{"compound": "rhombohedral AlF3", "system": "La_{Al} center", "method": "DD-RSH-CAM", "closest lanthanum–fluorine distance, charge state +2 [Å]": 2.20, "off-center displacement of La (charge state +2) [Å]": 0.47, "closest lanthanum–fluorine distance, charge state +1 [Å]": 2.18, "off-center displacement of La (charge state +1) [Å]": 0.45, "closest lanthanum–fluorine distance, charge state 0 [Å]": 2.21, "off-center displacement of La (charge state 0) [Å]": 0.16}